Computed values

According to GGA-PBEsol, ordered Ta2.5Nb0.5Rh (space group P-4m2, no. 115) has a density of states within about 0.4 eV of the Fermi energy of 0.710 states/eV per atom.
At the GGA-PBEsol level, ScLuS3 (space group Pnma) shows a formation enthalpy of -1.92 eV atom⁻¹.
According to GGA-PBEsol, substitutional strontium on the barium site (SrBa) in CeBaI4 (space group C2/c, no. 15) (1 of 4 replaced) has a total magnetization of the cell of 5.071 Bohr magnetons and a maximum site-projected spin moment of 1.081 Bohr magnetons.
At the LDA level, the (10-10) InNi2Mg surface (space group P6_3/mmc, no. 194) (3.7-Å-thick slab) shows a workfunction of 4.47 eV.
At the LDA level, the (100) Cu3Pd8 surface (space group C2/m, no. 12) (8.3-Å-thick slab) shows a workfunction of 5.34 eV.
At the HISS level, the (010) MgBaS2 surface (space group Pmmn, no. 59) (12.5-Å-thick slab) shows a computed Eg of 3.38 eV.
At the LDA level, the (110) SnNiSc surface (space group F-43m, no. 216) (4.3-Å-thick slab) shows a density of states within about 0.2 eV of the Fermi energy of 1.185 states/eV per atom.
At the PET-OMAD-S (machine-learned potential) level, substitutional platinum on the rhodium site (PtRh) in InRh2Mg (space group Fm-3m, no. 225) (1 of 16 replaced) shows a substitution energy E_sub of -0.44 eV.
At the r²SCAN level, neutral antisite iridium on the tantalum sublattice (IrTa) in Ir6WTa (space group P4/mmm, no. 123) (supercell size: 32 atoms) shows a mean outward NN displacement Δr around the defect of -0.001 Å and a greatest distance moved by any host atom of 0.014 Å.
According to r²SCAN, Sc6Y2Sb3As5 (space group Imm2, no. 44) has a mass density of 5.226 g cm⁻³, a mean distance to the closest neighbouring atom of 2.810 Å, a lattice constant a of 8.135 Å, a unit cell dimension b of 11.41 Å, a lattice parameter c of 8.128 Å and an average distance from Sb to its 6 nearest neighbors of 2.893 Å.
According to r²SCAN, substitutional phosphorus on the vanadium site (P_V) in alpha-V2Cu3O8 (1 of 4 replaced) has a total magnetization of the cell of 6 Bohr magnetons and a maximum site-projected spin moment of 0.709 Bohr magnetons.
At the LDA level, the (100) AlTiLaGe2 surface (space group I-4m2, no. 119) (6.1-Å-thick slab) (remark: doubtful: it includes the strain energy of another functional's geometry) shows an E_surf of 1.62 J/m2.
At the r²SCAN level, the (11-20) AlInV4C2 surface (space group P-6m2, no. 187) (4.4-Å-thick slab) shows a mean distance to the closest neighbouring atom of 2.133 Å, a slab thickness between the outermost nuclei of 3.239 Å and a smallest interatomic separation of 1.905 Å.
At the r²SCAN level, BeK2GeCl6 (space group R3, no. 146) shows an elastic stiffness coefficient c44 of 4.43 GPa, a Poisson's ratio (Hill) of 0.353, an isotropic aggregate VP of 2.574 km s⁻¹, a transverse elastic wave velocity in the polycrystal of 1.226 km s⁻¹ and an elastic Debye temperature θD of 131.7 K.
At the HSE level, substitutional platinum on the palladium site (PtPd) (site 6 of 7) in Pd13B2 (space group P-1, no. 2) (1 of 26 replaced) shows a substitution energy E_sub of 0.11 eV.
According to LDA, the (110) CuAg9 surface (space group P4/m, no. 83) (18.0-Å-thick slab) (remark: doubtful) has a density of states within about 0.2 eV of the Fermi energy of 0.271 states/eV per atom.
According to r2SCAN+rVV10, Sn2Te3 (space group R-3m, no. 166) has a lattice constant a of 4.226 Å, a lattice parameter c of 30.79 Å, a mass density of 6.488 g cm⁻³, a mean distance to the closest neighbouring atom of 2.990 Å and a mean interlayer distance of 10.26 Å.
At the HSE level, substitutional bismuth on the germanium site (BiGe) (site 1 of 2) in Y8Ge5Te (space group I-4, no. 82) (1 of 10 replaced) shows a substitution energy E_sub of 0.33 eV.
At the r²SCAN level, the (11-20) surface of TiTaZnC (space group R3m) (6.1 Å film) shows a mean distance to the closest neighbouring atom of 2.150 Å, a slab thickness between the outermost nuclei of 4.680 Å and a smallest interatomic separation of 2.004 Å.
At the SOGGA level, the (10-11) surface of Cu2SnP2 (space group P-3m1) (5.9 Å film) shows a density of states within about 0.2 eV of the Fermi energy of 0.547 states/eV per atom.
At the MACE-MPA-0 (machine-learned potential) level, GaZn2Ag (space group P4/mmm, no. 123) shows an elastic stiffness coefficient c11 of 69.15 GPa, an elastic stiffness coefficient c12 of 75.63 GPa, an elastic stiffness coefficient c13 of 57.61 GPa, an elastic stiffness coefficient c33 of 133.0 GPa and an elastic stiffness coefficient c44 of 33.18 GPa.
At the GGA-PBEsol level, neutral antisite zirconium on the hafnium sublattice (ZrHf) in ZrHfCS (space group R3m, no. 160) (supercell size: 28 atoms) (remark: doubtful) shows a density of states within about 0.4 eV of the Fermi energy of 0.169 states/eV per atom.
At the r2SCAN+D3(BJ) level, the (110) surface of Ti2NbZn3 (space group P4/mmm) (4.0 Å film) shows a workfunction of 3.94 eV.
According to PET-OMat-S (machine-learned potential), C14 ReBe2 has a formation enthalpy of -0.39 eV atom⁻¹.